Simulation summary

r2SCAN run on La3Fe2Ru4 (P-1) finished: total magnetic moment per atom = 0.00 μ_B/atom
r²SCAN shifted to the HSE06 gap+SOC run on CaBi6O4(AsO4)4 (P-1) finished: direct optical absorption onset E_onset at 1 μm⁻¹ = 4.35 eV, calculated E_onset − Eg = 0.08 eV, direct optical absorption onset E_onset at 10 μm⁻¹ = 4.55 eV, optical absorption coefficient for vertical transitions at a wavelength of 589 nm = 0.00 per μm, limiting efficiency of a 0.5-micrometre-thick solar cell based on the direct absorption spectrum = 0.0 %
r2SCAN run on Y4NbN5 (I4) finished: occupation n_4d per Y atom = 1.5, centre of gravity of the occupied Y 4d states with respect to the Fermi energy = -3.85 eV, occupation n_4d per Nb atom = 3.2, centre of gravity of the occupied Nb 4d states with respect to the Fermi energy = -4.15 eV, occupation n_2p per N atom = 4.1, centre of gravity of the occupied N 2p states with respect to the Fermi energy = -4.07 eV
r²SCAN+U run on LiFe(AsO4)(OH) (P-1) finished: critical temperature for antiferromagnetic order = 86 K, MFA critical temperature Tc = 182 K, paramagnetic Curie–Weiss temperature = -202 K, energy span of the magnon dispersion = 20 meV, max. magnon speed = 9.7 km s⁻¹, minimum spin-wave velocity = 2.3 km s⁻¹